Computed values

[DFT (PBEsol)] Rh6CuAg7 [Amm2]: density of states within about 0.4 eV of the Fermi level = 0.945 states/eV per atom, spin polarisation near the Fermi level = -5.23 %, largest spin moment on one atom = 0.314 μB, energy of mixing from Rh3Cu4 and Rh3Ag4 in the I4/mmm structure = 13.34 meV/atom
[r2SCAN meta-GGA] SiGe [Cm], Mn atom occupying a Si lattice site (Mn_Si) (next to 3 Ge and 1 Si), 1 in 18: net spin moment of the cell = 3.003 μB, largest spin moment on one atom = 3.633 μB
[DFT (PBEsol)] Ga3Al2N4P [Cm], neutral Ga vacancy (V_Ga) (site 3 of 3), 30-atom cell: computed gap between filled and empty levels = 0.000 eV
[r2SCAN meta-GGA] MgSc2Zn [P4mm], neutral Mg vacancy, 32-atom cell: density of states within about 0.4 eV of the Fermi level = 0.980 states/eV per atom
[DFT (PBEsol)] Ti5MoZn4 [P4/mmm]: bulk modulus = 134 GPa
[r2SCAN meta-GGA] Sn5CGe4 [I-4]: computed band gap = 0.00 eV
[r2SCAN+D3(BJ)-ATM] Y6ScAlN8 [P2/m], neutral Sc-on-Y antisite (Sc_Y) (site 1 of 4), 32-atom cell, from the pure elements: formation energy = -0.37 eV
[HSE06 hybrid DFT] NaICl2 [P63/mmc], (10-10) surface, 3.8 Å film: computed smallest direct gap = 3.152 eV
[r2SCAN meta-GGA] CaNiSi2 [P63/mmc]: formation energy = -0.60 eV per atom
[HSE06 hybrid DFT] Zr2Co3Si4 [Cmce], (110) surface, 7.2 Å film: computed band gap = 0.00 eV
[DFT-LDA] Au2Sn3(10-11) surface [R-3c], 5.9 Å film: density of states within about 0.2 eV of the Fermi level = 0.503 states/eV per atom
[r2SCAN meta-GGA] Pt2SnBi [Pmmn]: lattice constant a = 4.215 Å, lattice constant b = 5.536 Å, lattice constant c = 7.450 Å, density = 13.72 g/cm³, mean distance to the nearest neighbour = 2.758 Å, shortest distance between two atoms = 2.719 Å
[r2SCAN+D3(BJ)-ATM] Sc2Zr2Ag [I4/mmm], neutral Ag vacancy (V_Ag), 25-atom cell, from the pure elements: formation energy = 1.38 eV
[DFT (PBEsol)] La3PdSn3Ge2 [P-62m], (10-10) surface, 6.6 Å film: work function = 2.58 eV
[r2SCAN+D3(BJ)] Sn2S3Te, sheet: ionization energy = 6.20 eV
[r2SCAN meta-GGA] NbIr3 [P63/mmc], (10-10) surface, 9.6 Å film: surface energy = 3.07 J/m²
[PBEsol+DMFT] Ca2NiC2(010) surface [P-3m1], 4.4 Å film: largest lasting moment of a d shell in the paramagnet = 0.021 μB, largest instantaneous moment of a d shell = 0.948 μB, mass enhancement of the quasiparticles = 1.025
[MACE-MPA-0 (machine-learned potential)] Cs2RbKCd4Sb2As2 [P1]: volume = 34.8 Å³ per atom
[DFT (PBEsol)] CrPd5Te [P4/mmm], I substituting for Te, 1 in 4 (remark: not the ground state): density of states within about 0.4 eV of the Fermi level = 0.893 states/eV per atom, spin polarisation near the Fermi level = 55.61 %, net spin moment of the cell = 14.56 μB, largest spin moment on one atom = 3.187 μB
[PET-OMat-S (machine-learned potential)] MgGa2 [Fd-3m], neutral Ga vacancy (V_Ga), 48-atom cell, Ga-rich: formation energy = 0.37 eV
[GW (G₀W₀@r2SCAN)] GeSi5N8 [I-4], neutral Si vacancy (V_Si) (site 1 of 2), 28-atom cell: computed widest gap near the Fermi level = 2.663 eV, computed gap between filled and empty levels = 1.319 eV
[DFT-LDA] Ti4GeSb7 [Pm], neutral Ti vacancy (site 4 of 4), 24-atom cell, from the pure elements (remark: doubtful: it includes the strain energy of another functional's geometry): formation energy = 2.43 eV
[r2SCAN meta-GGA] MgSO4 [Pmn21], neutral O vacancy (V_O) (site 3 of 3), 24-atom cell, from the pure elements: formation energy = 3.60 eV
[PET-MAD-S 1.6 (machine-learned potential)] delta-WN, Rh atom occupying a W lattice site (Rh_W), 1 in 18: substitution energy = 0.40 eV
[mBEEF] Ga4BAs5 [I-4]: computed widest gap near the Fermi level = 1.383 eV, computed gap between filled and empty levels = 1.383 eV
[OFR2] Sc3P2Bi [P63/mmc], neutral Sc-on-Bi antisite (Sc_Bi), 36-atom cell, from the pure elements (remark: doubtful: it includes the strain energy of another functional's geometry): formation energy = 2.52 eV
[DFT (PBEsol)] MgSn2O5 [Cmc21], neutral O vacancy (V_O) (site 3 of 5), 32-atom cell, from the pure elements: formation energy = 4.02 eV
[HSE06 hybrid DFT] YZr2N3 [P-3m1] (remark: doubtful: it includes the strain energy of another functional's geometry): formation energy = -1.85 eV per atom
[DFT (PBEsol)] HfCo3Al2 [P-3m1]: lattice constant a = 4.144 Å, lattice constant c = 10.18 Å
[r2SCAN meta-GGA] Sc3In3AlN7 [R3m], Ti atom occupying a Sc lattice site (Ti_Sc) (site 1 of 3), 1 in 9: lattice constant a = 3.184 Å, lattice constant c = 54.45 Å, mean distance from the doped site to its 6 nearest neighbours = 2.170 Å, change in volume per atom = -0.861 %
[HSE06 hybrid DFT] Ca4Rh4SnSi2GeN4 [Pm]: volume = 16.6 Å³ per atom
[DFT (PBEsol)] Y2HfO5(001) surface [Cmcm], 16.1 Å film: electron affinity = 1.22 eV